First-principles data

Formula, Space group, Theory, Result
Ba2Cu2Eu3Mn2O12, "I4/mmm, no. 139", r²SCAN+U, net magnetization 0.02 Bohr magnetons per atom
Ba2AgPuO6, I4/m, HSE06 hybrid DFT, calculated E_gap 2.21 eV
CaCuBi2, P4/nmm, r²SCAN+rVV10, absorption cross section per unit volume of a small sphere in water from 400 to 700 nm 20 μm²/μm³; absorption cross section per unit volume of a small sphere in water from 700 to 1350 nm 6.1 μm²/μm³
La2MgPt6B, R-3m, r2SCAN meta-GGA, CIELAB lightness 77; CIE a* -2; CIELAB b* 2; colour coordinate C* (CIELAB) 3
Ca-Pd-Zn-Sn compound Ca2Pd4ZnSn3, "P-4m2, no. 115", r2SCAN meta-GGA, Im ε_inter at ħω = 0.5 eV 73; Im ε_inter at ħω = 0.75 eV 46; Im ε_inter at ħω = 1 eV 29; Im ε_inter at ħω = 1.25 eV 20; Im ε_inter at ħω = 1.5 eV 15; Im ε_inter at ħω = 2 eV 7.8
Pd-Au-Zn compound PdAu4Zn, "C2/m, no. 12", r2SCAN meta-GGA, average Bader volume of Pd 15.7 Å³; average Bader volume of Au 17.9 Å³; average Bader volume of Zn 11.4 Å³
Hf-Cu-Zn compound HfCu6Zn6, "Immm, no. 71", r2SCAN meta-GGA, electronic density of states at the Fermi level N(E_F) 0.43 per eV per atom
Ag2Br4Cl, C2/m, r²SCAN+rVV10, absorption cross section per unit volume of a small sphere in water from 400 to 700 nm 13 μm²/μm³; absorption cross section per unit volume of a small sphere in water from 700 to 1350 nm 4.1 μm²/μm³
BaMgTiF7, P21/c, r²SCAN+U, electron effective mass for density of states calculations 17 m0; conduction-band effective DOS at 300 K 1.8e+21 cm^-3; energy separation to the next conduction band of the same spin 0.00 eV; spin splitting between the conduction band edges 0.65 eV; valence band DOS mass 18 m0; effective density of states in the valence band at 300 K 1.9e+21 cm^-3
erbium silver germanide ErAgGe, "P-62m, no. 189", r2SCAN meta-GGA, Im ε_inter at ħω = 3 eV 22; Im ε_inter at ħω = 5 eV 7.4
potassium silver aluminum fluoride KAg2AlF6, "R-3, no. 148", r2SCAN meta-GGA, Al–F nearest-neighbor distance 1.81 Å; Ag–F nearest-neighbor distance 2.35 Å; K–F nearest-neighbor distance 2.58 Å
ScF3 (scandium(III) fluoride), "P6/mmm, no. 191", r2SCAN meta-GGA, "hole effective mass in the ab plane 6.4 m0; c-axis hole mass m_h,c 2.4 m0"
Mg-Au-Sn compound Mg6AuSn, "P4/mmm, no. 123", r2SCAN meta-GGA, heat of formation -0.23 eV atom⁻¹
LaAs3O9, C2221, r2SCAN meta-GGA, hole effective mass along the b axis 1.7 m0; hole effective mass along the a axis 2.9 m0
FH3Mg2, "Cmcm, no. 63", r2SCAN meta-GGA, electron effective mass along c 0.46 m0; m_e* along b 0.55 m0; m_e* along a 0.63 m0
C26H34Ag2N10O6, "P-1, no. 2", r²SCAN+rVV10, calculated smallest direct gap 2.85 eV
Sr5Si3, I4/mcm, r2SCAN meta-GGA, Im ε_inter at ħω = 3 eV 11; Im ε_inter at ħω = 5 eV 5.2
Sc-Au compound ScAu5, "C2/m, no. 12", r2SCAN meta-GGA, electronic density of states at the Fermi level N(E_F) 0.38 per eV per atom
Ba-Sr-Ni compound BaSr3Ni, "I4mm, no. 107", r²SCAN+rVV10, EFG tensor eigenvalue V_zz for Ba -0.38 ×10²¹ V/m²; electric field gradient asymmetry η at the barium nucleus 0.00; absolute value of the nuclear quadrupole coupling constant of barium 2.20 MHz; highest-frequency Ba NQR line 1.10 MHz; EFG tensor eigenvalue V_zz for Ni 2.20 ×10²¹ V/m²; electric field gradient asymmetry η at the nickel nucleus 0.00
HoCo2B2, I4/mmm, r2SCAN meta-GGA, wavelength of the dip in R(λ) 410 nm; reflectivity at the dip wavelength 36 %
cesium manganese bromide CsMn2Br6, "C2/m, no. 12", r²SCAN+U+rVV10, electron effective mass for density of states calculations 4.7 m0; conduction-band effective DOS at 300 K 2.5e+20 cm^-3; energy separation to the next conduction band of the same spin 4.45 eV; spin splitting between the conduction band edges 3.47 eV; m_h 5.7 m0; valence band DOS mass 7.0 m0
Sc-Fe-Rh compound ScFeRh2, "Fm-3m, no. 225", r2SCAN meta-GGA, average Bader volume of Sc 9.3 Å³; average Bader volume of Fe 11.9 Å³; average Bader volume of Rh 19.1 Å³
silver palladium selenide AgPd3Se6, "R3, no. 146", r2SCAN meta-GGA, heat of formation -0.21 eV atom⁻¹
C12H24CoN18O10, "P-1, no. 2", r²SCAN+rVV10, N 2p orbital occupancy per atom 3.5; normalized first moment of the occupied N 2p projected density of states about the VBM -5.23 eV; H 1s orbital occupancy per atom 0.4; normalized first moment of the occupied H 1s projected density of states about the VBM -8.59 eV